Simulation summary

r²SCAN run on Ti₃Ru₄Al in Pmmm finished: electronic DOS in a window of about ±0.4 eV centered on the Fermi energy = 0.390 states/eV per atom, Hill shear modulus = 113.7 GPa, polycrystalline Young's modulus (Hill) = 292.8 GPa, Hill-averaged Poisson ratio = 0.287, isotropic aggregate VP = 6.713 km/s, polycrystalline transverse sound velocity = 3.668 km/s
r²SCAN run on Ba₄Ag₂Ga in R3̄m, neutral silver on the gallium site (Ag_Ga), 28-site supercell finished: electronic DOS in a window of about ±0.4 eV centered on the Fermi energy = 0.773 states/eV per atom
r²SCAN run on RuRhPtAl₃ in Amm2, neutral vacant aluminum site (Va_Al) (next to 6 Al, 2 Pt, 2 Rh and 4 Ru), 24-site supercell finished: electronic DOS in a window of about ±0.4 eV centered on the Fermi energy = 0.236 states/eV per atom
GGA-PBEsol run on Nb₅Au₂ in I4/mmm, neutral gold on the niobium site (Au_Nb) (next to 14 Nb), 35-site supercell finished: electronic DOS in a window of about ±0.4 eV centered on the Fermi energy = 0.841 states/eV per atom